Simulation summary

Formula & Space group & Theory & Result & observed \\
\hline
AcLaSeS$_2$ & Pnma & HSE06 & theoretical min. direct gap 1.73 eV & - \\
AlSi$_4$C$_4$N & R3m & r2SCANh & theoretical min. direct gap 3.53 eV; D$_{calc}$ 3.24 g/cm^3; energy relative to competing phases 29 meV per atom & - \\
AlNa$_3$P$_2$ & Ibam & r2SCANh & theoretical min. direct gap 2.62 eV; D$_{calc}$ 1.96 g/cm^3; energy relative to competing phases -69 meV per atom & density = 1.94 g/cm³ (orthorhombic, X-ray density) \\
UPtRa$_2$O$_6$ & I4/m & HSE06 & theoretical min. direct gap 2.29 eV & - \\
TlH$_2$SI & Pmma & HSE06 & theoretical min. direct gap 3.03 eV & - \\
LiAsO3 & C2/c & HSE06 & theoretical min. direct gap 5.50 eV; D$_{calc}$ 3.46 g/cm^3 & density = 3.66 g/cm³ (single crystal, pycnometry) \\
NaBF$_4$ & I4$_1$/a & r2SCAN0 & theoretical min. direct gap 12.08 eV; D$_{calc}$ 2.89 g/cm^3; energy relative to competing phases 18 meV per atom & NaBF4 (ferruccite, Cmcm): density = 2.4 g/cm³ \\
MgRb$_2$I$_4$ & I4/mmm & HSEsol & theoretical min. direct gap 3.92 eV; theoretical band gap in the presence of spin-orbit coupling 3.37 eV; D$_{calc}$ 3.92 g/cm^3; energy relative to competing phases 32 meV per atom & - \\
Rb$_4$CsF$_5$ & R$\bar{3}$m & HSE06 & theoretical min. direct gap 7.88 eV & - \\
Ba$_4$S$_3$Cl$_2$ & C2/m & HSE06 & theoretical min. direct gap 3.78 eV & - \\
B1 LiBr & - & HSE06 & theoretical min. direct gap 6.21 eV & band gap = 7.6 eV (rock salt, mostly low-temperature values) \\
ZrSe$_2$I$_2$ & C2/m & HSE06 & theoretical min. direct gap 1.95 eV & - \\
Be$_3$As$_2$ & P4$_2$/nmc & r2SCAN+rVV10 & theoretical min. direct gap 0.94 eV & - \\
Cu$_2$GeTeI$_2$ & P3m1 & HSE06 & theoretical min. direct gap 1.64 eV & - \\
Zr$_2$BrCl$_3$ & P$\bar{6}$m2 & HSEsol & theoretical min. direct gap 1.99 eV; D$_{calc}$ 4.42 g/cm^3; energy relative to competing phases 7 meV per atom & - \\
BeClF & I$\bar{4}$ & r2SCAN0 & theoretical min. direct gap 8.90 eV; D$_{calc}$ 2.00 g/cm^3; energy relative to competing phases 21 meV per atom & - \\
InAgS$_2$ & P4$_2$/m & PBE & theoretical min. direct gap 2.80 eV & InAgS2 (chalcopyrite, I-42d): band gap = 1.9 eV \\
EuLa$_3$O$_4$Cl$_4$ & P4mm & r2SCAN+D3 & theoretical min. direct gap 0.58 eV & - \\
ZrTh$_2$O$_6$ & Imm2 & HSE06 & theoretical min. direct gap 5.53 eV; D$_{calc}$ 9.00 g/cm^3; energy relative to competing phases 92 meV per atom & - \\
Cu$_2$BiNaO$_4$ & Imm2 & r²SCAN & theoretical min. direct gap 0.96 eV & - \\
CeU2O7 & Imm2 & r2SCAN+U & theoretical min. direct gap 0.99 eV & - \\
Pd$_2$IBr$_3$ & C2 & HSE06+D3 & theoretical min. direct gap 1.87 eV; D$_{calc}$ 6.11 g/cm^3; energy relative to competing phases 5 meV per atom & - \\
GaIrTaLi & F$\bar{4}$3m & PBE & theoretical min. direct gap 1.48 eV & - \\
RbInSe2 & I4/mcm & r²SCAN & theoretical min. direct gap 2.27 eV & - \\
VScCs$_2$F$_6$ & I4/mmm & r2SCAN+U & theoretical min. direct gap 2.07 eV & - \\
UO2I2 & Cmmm & HSE06+D3 & theoretical min. direct gap 2.23 eV; theoretical band gap in the presence of spin-orbit coupling 1.83 eV; D$_{calc}$ 5.88 g/cm^3; energy relative to competing phases 152 meV per atom & - \\
KNbS2 & P63/mmc & HSEsol & theoretical min. direct gap 1.62 eV; D$_{calc}$ 4.23 g/cm^3 & - \\
Tl$_2$KO$_2$F$_3$ & R$\bar{3}$m & HSE06 & theoretical min. direct gap 1.71 eV & - \\
Tl2FeVS4 & P4222 & HSE06 & theoretical min. direct gap 1.98 eV; D$_{calc}$ 5.22 g/cm^3 & - \\
LiO3 & Imm2 & r2SCAN+rVV10 & theoretical min. direct gap 1.58 eV & - \\
Ag$_3$Cs$_3$P$_2$ & R$\bar{3}$m & HSE06 & theoretical min. direct gap 2.14 eV & - \\
Li5Mn3F12 & P-1 & r2SCAN+U & theoretical min. direct gap 0.66 eV & - \\